Computed values

At the r²SCAN level, a Mo-for-Ti substitution (Mo_Ti) (site 1 of 7) in Ti₁₃Nb₃ (space group Amm2, #38) (1 out of 26) shows a density of states within about 0.4 eV of the Fermi energy of 1.376 states/eV per atom.
At the HSE level, a neutral P-on-Se antisite (P_Se) (site 1 of 2) in Y₈PSe₄S₃ (space group R-3m, #166) (32-atom host supercell) shows a density of states within about 0.4 eV of the Fermi energy of 0.329 states/eV per atom.